| Crystal | Symmetry | Functional | Remark | Result |
|---|---|---|---|---|
| cubic In2MnCdF6 | Fm-3m, no. 225 | r2SCAN | not the ground state | magnetic moment 0.50 μB per atom |
| tetragonal Rb2BaPtO4 | I-4m2, no. 119 | PBEsol | - | DOS within ~0.2 eV of E_F 1.353 states/eV per atom; shear modulus (VRH average) 21.78 GPa; Young's modulus (Voigt–Reuss–Hill average) 58.08 GPa; c11 116.2 GPa; c12 82.32 GPa; c13 23.39 GPa |